Calculated properties

Calculations on Mn4Co3Ni in P4/mmm with r2SCAN yield a magnetic moment of 2.1 μ_B/atom.
With PBEsol, we obtain for inverse Heusler Mn2FeAl (remark: doubtful) a magnetic moment of 0.3 μ_B/atom.
Calculations on the (10-10) facet of KFeMo2O8 in P-3m1 (4.9 Å slab) with PBEsol yield a magnetic moment of 0.2 μ_B/atom.
With HSE06, we obtain for the (010) facet of Co2Hf3Ge4 in C2/m (6.0 Å slab) a magnetic moment of 0.3 μ_B/atom.
Calculations on the (110) surface of CoNi3 in P4/mmm (3.5 Å film) with r2SCAN yield a magnetic moment of 1.0 μ_B/atom.
With r2SCAN, we obtain for the (001) surface of ZrCoGe in P4/nmm (6.4 Å film) a magnetic moment of 0.3 μ_B/atom.
With PBEsol, we obtain for the (110) surface of Co2AlSi in P4/mmm (3.8 Å film) (remark: doubtful) a magnetic moment of 0.3 μ_B/atom.
With PBEsol, we obtain for the (001) facet of europium dihydride (EuH2) in Pnma (10.4 Å slab) a magnetic moment of 2.3 μ_B/atom.